crystal & system & method & remark & ε$_{11}$^S (static, ⊥ c) & static dielectric constant along c at fixed strain \\
\hline
layer-ordered wurtzite AlN with Y on 16.7% of cation sites, all in every second (0001) cation layer & no external stress, supercell composition Al$_{40}$Y$_8$N$_{48}$ & DFT (LDA) & - & 9.68 & 10.79 \\
wurtzite GaN co-doped with Mg (25% of cation sites) and Sn (25% of cation sites) & 0 GPa, Ga$_{24}$Mg$_{12}$Sn$_{12}$N$_{48}$ quasirandom supercell, single configuration & r2SCAN+rVV10 & not checked against measurements & 10.38 & 11.70 \\
wurtzite AlN co-doped with Si on 8.33% of cation sites and C on 8.33% of anion sites & 0 GPa, Al$_{44}$Si$_4$C$_4$N$_{44}$ quasirandom supercell, single configuration & DFT-HSE06 & - & 8.04 & 9.64 \\
wurtzite Al$_{0.75}$Sc$_{0.25}$N with Ca on 6.25% of the cation sites and compensating vacancies on 2.08% of the N sites & 0 GPa, Al$_{33}$Sc$_{12}$Ca$_3$N$_{47}$ quasirandom supercell, single configuration & r2SCAN+rVV10 & - & 9.72 & 14.23 \\
wurtzite AlN co-doped with Zn (33.3% of cation sites) and Ta (16.7% of cation sites) & 0 GPa, Al$_{24}$Zn$_{16}$Ta$_8$N$_{48}$ quasirandom supercell, single configuration & r2SCAN+rVV10 & functionals disagree widely & 10.52 & 25.56 \\
wurtzite Al$_{0.75}$Sc$_{0.25}$N doped with 8.33% Ga on the cation sites & 0 GPa, Al$_{32}$Sc$_{12}$Ga$_4$N$_{48}$ quasirandom supercell, single configuration & DFT-HSE06 & - & 9.03 & 11.84 \\
wurtzite-type Al$_{0.83}$Sc$_{0.17}$N containing O at 12.5% of anion sites and charge-balancing cation vacancies at 4.17% of cation sites & 0 GPa, Al$_{38}$Sc$_8$N$_{42}$O$_6$ quasirandom supercell, single configuration & DFT-PBEsol & - & 8.72 & 13.64 \\
wurtzite GaN co-doped with Zn (4.17% of cation sites) and Sn (4.17% of cation sites) & 0 GPa, Ga$_{44}$Zn$_2$Sn$_2$N$_{48}$ quasirandom supercell, single configuration & DFT-r2SCAN & not checked against measurements & 9.87 & 10.96 \\
wurtzite ZnO co-doped with Li (8.33% of cation sites) and B (8.33% of cation sites) & 0 GPa, Zn$_{40}$Li$_4$B$_4$O$_{48}$ quasirandom supercell, single configuration & DFT-r2SCAN & not checked against measurements & 9.52 & 9.65 \\
wurtzite Al$_{0.75}$Sc$_{0.25}$N co-doped with Ca (8.33% of cation sites) and Zr (8.33% of cation sites) & 0 GPa, Al$_{28}$Sc$_{12}$Zr$_4$Ca$_4$N$_{48}$ quasirandom supercell, single configuration & DFT-PBEsol & - & 10.70 & 15.92 \\
hexagonal wurtzite Al$_{0.75}$Sc$_{0.25}$N with 2.08% anion-site P doping & 0 GPa, Al$_{36}$Sc$_{12}$PN$_{47}$ quasirandom supercell, single configuration & DFT-PBEsol & - & 9.81 & 13.32 \\
wurtzite Al0.67Sc0.33N with Mg on 4.17% of the cation sites and Ti on 4.17% of the cation sites & stress-free, one quasi-random Al28Sc16Ti2Mg2N48 cell & DFT-r2SCAN & - & 9.78 & 13.73 \\
wurtzite AlN co-doped with Mg (8.33% of cation sites) and Ge (8.33% of cation sites) & 0 GPa, Al$_{40}$Mg$_4$Ge$_4$N$_{48}$ quasirandom supercell, single configuration & DFT-r2SCAN & - & 8.02 & 9.39 \\
wurtzite Al$_{0.67}$Sc$_{0.33}$N co-doped with Ca (2.08% of cation sites) and Ti (2.08% of cation sites) & 0 GPa, Al$_{30}$Sc$_{16}$TiCaN$_{48}$ quasirandom supercell, single configuration & DFT-PBEsol & - & 10.27 & 14.52 \\
wurtzite ZnO co-doped with Li (8.33% of cation sites) and Al (8.33% of cation sites) & 0 GPa, Zn$_{40}$Li$_4$Al$_4$O$_{48}$ quasirandom supercell, single configuration & DFT (LDA) & not checked against measurements & 9.04 & 10.05 \\
wurtzite AlN doped with 8.33% Sc on the cation sites & (0001)-oriented film at -2% biaxial strain, single Al$_{44}$Sc$_4$N$_{48}$ special quasirandom structure & DFT-PBEsol & not checked against measurements & 8.45 & 10.08 \\
wurtzite AlN co-doped with Sr (8.33% of cation sites) and Si (8.33% of cation sites) & 0 GPa, Al$_{40}$Sr$_4$Si$_4$N$_{48}$ quasirandom supercell, single configuration & r2SCAN+rVV10 & - & 8.74 & 10.84 \\
wurtzite GaN doped with 41.7% Sc on the cation sites & (0001)-oriented film at 0% biaxial strain, single Ga$_{28}$Sc$_{20}$N$_{48}$ special quasirandom structure & DFT (LDA) & not checked against measurements & 11.19 & 14.26 \\
wurtzite-type Al$_{0.75}$Sc$_{0.25}$N containing O at 6.25% of anion sites and charge-balancing cation vacancies at 2.08% of cation sites & (0001)-oriented film at 0% biaxial strain, single Al$_{35}$Sc$_{12}$N$_{45}$O$_3$ special quasirandom structure & DFT-r2SCAN & not checked against measurements & 8.89 & 11.54 \\
wurtzite Al0.67Sc0.33N with Ga on 8.33% of the cation sites & stress-free, one quasi-random Al28Sc16Ga4N48 cell & r2SCAN+rVV10 & - & 9.58 & 13.07 \\
Si-substituted wurtzite Al$_{0.75}$Sc$_{0.25}$N (cation-site fraction 12.5%) with compensating cation vacancies (cation-site fraction 4.17%) & 0 GPa, Al$_{28}$Sc$_{12}$Si$_6$N$_{48}$ quasirandom supercell, single configuration & DFT-PBEsol & - & 10.08 & 14.50 \\
wurtzite GaN doped with 8.33% Gd on the cation sites & (0001)-oriented film at -1% biaxial strain, single Ga$_{44}$Gd$_4$N$_{48}$ special quasirandom structure & DFT-r2SCAN & not checked against measurements & 10.03 & 11.50 \\
wurtzite AlN doped with 33.3% La on the cation sites & (0001)-oriented film at -2% biaxial strain, single Al$_{32}$La$_{16}$N$_{48}$ special quasirandom structure & DFT (LDA) & not checked against measurements & 16.53 & 18.28 \\
wurtzite Al$_{0.67}$Sc$_{0.33}$N doped with 8.33% Y on the cation sites & (0001)-oriented film at +1% biaxial strain, single Al$_{28}$Sc$_{16}$Y$_4$N$_{48}$ special quasirandom structure & DFT-r2SCAN & not checked against measurements & 10.26 & 14.80 \\